Formula; Symmetry; Case; Functional; Remark; Strontium-87 hyperfine tensor eigenvalue closest to zero [MHz]; Intermediate-magnitude principal value of the ⁸⁷Sr hyperfine tensor [MHz]; Principal HFCC A(⁸⁷Sr), greatest in magnitude [MHz]
ordered Hf0.5Zr0.5O2; Pc, No. 7; substitutional Sr on the Hf site paired with substitutional Sr on the Hf site, polar orthorhombic phase, Hf and Zr in alternate (001) planes, charge -1, spin 1/2, about C1 symmetry, nucleus: Sr with 8 O at 2.22 to 2.70 Å, part of the defect, 2.28 Å from the atom with the most spin; HSE; "this charge is never the stable one; the isotropic part lacks core polarization"; -13.9; -14.0; -38.2